Calculated properties

With rev-vdW-DF2//r2SCAN+rVV10, we obtain for Mo(CO)6 adsorbed on a full inhibitor layer of hexafluoroacetylacetone (enol) (bound by Hhfac + OH* → C5HO2F6* + H2O; 2.7 per nm²) on amorphous Al2O3 surface with an OH density of 7.2 nm⁻² (simulation cell cross-section 1.11 nm²) (remark: not checked against measurements; one patch of a glass that a learned potential made; the slab has a lower form) an adsorption energy of the intact molecule, negative when bound of -0.41 eV.

Calculations on (1-ethyl-1,4-cyclohexadiene)(ethylbenzene)ruthenium adsorbed on a full inhibitor layer of bis(dimethylamino)dimethylsilane (bound by SiMe2(NMe2)2 + H* → SiC4H12N* + C2H7N; 2.1 per nm²), less one molecule per cell, on amorphous SiO2 with 4.1 OH per nm² (1.45 nm² cell) with rev-vdW-DF2//r2SCAN+rVV10 (remark: not checked against measurements; one patch of a glass that a learned potential made; the reference layer relaxed to a lower form; the slab has a lower form) yield an adsorption energy of the intact molecule, negative when bound of -0.96 eV.

Calculations on thiophene adsorbed on clean (111) surface of copper (simulation cell cross-section 0.88 nm²) with r2SCAN+rVV10 yield an adsorption energy of the intact molecule, negative when bound of -0.84 eV.

With optB88-vdW//r2SCAN+rVV10, we obtain for iodoethane adsorbed on amorphous HfO2 surface with an OH density of 6.7 nm⁻² (simulation cell cross-section 1.19 nm²) (remark: not checked against measurements; one patch of a glass that a learned potential made) an adsorption energy of the intact molecule, negative when bound of -0.89 eV.

With r2SCAN+rVV10, we obtain for tetrakis(dimethylamido)hafnium adsorbed on a full inhibitor layer of pyridine (bound by pyridine → C5H4N* + ½ H2; 4.7 per nm²), less one molecule per cell, on clean (110) surface of tungsten (simulation cell cross-section 1.48 nm²) (remark: not checked against measurements) an adsorption energy of the intact molecule, negative when bound of -1.15 eV.

With r2SCAN+rVV10, we obtain for H2O adsorbed on a full inhibitor layer of bis(dimethylamino)dimethylsilane (bound by SiMe2(NMe2)2 → SiC6H17N2* + ½ H2; 0.7 per nm²) on clean (0001) surface of cobalt (simulation cell cross-section 1.47 nm²) (remark: this method missed its lab check on layers' densities and losses) an adsorption energy of the intact molecule, negative when bound of -0.49 eV.

With optB88-vdW//r2SCAN+rVV10, we obtain for MoO2Cl2 adsorbed on a full inhibitor layer of pivalic acid (bound by tBuCOOH → C5H9O2* + ½ H2; 3.9 per nm²) on TiN (100), bare (simulation cell cross-section 1.78 nm²) (remark: not checked against measurements; the adsorbed precursor is ionized, so this holds only at about one per cell; the reference layer relaxed to a lower form) an adsorption energy of the intact molecule, negative when bound of -0.70 eV.

With optB88-vdW//r2SCAN+rVV10, we obtain for tetrakis(dimethylamido)hafnium adsorbed on a full inhibitor layer of butanal (bound by butanal → C4H7O* + H*; 3.8 per nm²), less one molecule per cell, on bare TiSi2(001) in the C54 phase (simulation cell cross-section 1.57 nm²) (remark: not checked against measurements; the inhibitors move aside, over an unknown barrier; the slab has a lower form) an adsorption energy of the intact molecule, negative when bound of -1.30 eV.

Calculations on trichloro(cyclopentadienyl)hafnium adsorbed on a full inhibitor layer of (dimethylamino)trimethylsilane (bound by SiMe3(NMe2) → SiC5H14N* + ½ H2; 1.9 per nm²) on clean (0001) surface of ruthenium (simulation cell cross-section 1.57 nm²) with r2SCAN+rVV10 (remark: not checked against measurements; it binds more strongly between the inhibitors) yield an adsorption energy of the intact molecule, negative when bound of -0.50 eV.

With HSE06-D3(BJ)//r2SCAN+rVV10, we obtain for HfCl4 adsorbed on a full inhibitor layer of 2,2,6,6-tetramethyl-3,5-heptanedione (enol) (bound by Hthd + NH2* → C11H19O2* + NH3; 1.7 per nm²) on amorphous Si3N4 film surface with NH2 and NH site densities of 4.3 and 4.3 nm⁻², respectively (simulation cell cross-section 1.16 nm²) (remark: not checked against measurements; one patch of a glass that a learned potential made; the slab has a lower form) an adsorption energy of the intact molecule, negative when bound of -0.49 eV.

With optB88-vdW//r2SCAN+rVV10, we obtain for bis(ethylcyclopentadienyl)ruthenium adsorbed on a full inhibitor layer of 3-hexyne (bound by hexyne + H* → C6H11*; 3.0 per nm²), less one molecule per cell, on hydroxylated monoclinic ZrO2(-111), with 4.5 bridging OH per nm² (1.33 nm² cell) (remark: not checked against measurements; the reference layer relaxed to a lower form) an adsorption energy of the intact molecule, negative when bound of -0.97 eV.

With HSE06-D3(BJ)//r2SCAN+rVV10, we obtain for MoOCl4 adsorbed on amorphous Ta2O5 with 4.7 OH per nm² (1.27 nm² cell) (remark: not checked against measurements; includes a surface proton's move; one patch of a glass that a learned potential made; the slab has a lower form) an adsorption energy of the intact molecule, negative when bound of -1.84 eV.

Calculations on tetrakis(dimethylamido)hafnium adsorbed on a full inhibitor layer of (dimethylamino)trimethylsilane (bound by SiMe3(NMe2) + H* → SiC3H9* + C2H7N; 3.4 per nm²), less one molecule per cell, on amorphous TiO2 surface with an OH density of 4.1 nm⁻² (simulation cell cross-section 1.46 nm²) with optB88-vdW//r2SCAN+rVV10 (remark: not checked against measurements; one patch of a glass that a learned potential made) yield an adsorption energy of the intact molecule, negative when bound of -1.16 eV.